DFT results

- Ga$_3$AlPBi$_2$As (Pmm2): r2SCAN energy of mixing from Ga3AlPAs3 and Ga3AlPBi3 in the Pmm2 structure 58.16 meV/atom